crystal, symmetry, method, volume [Å³/atom]
AgCuPS4, "I-4, #82", GGA-PBEsol, 20.8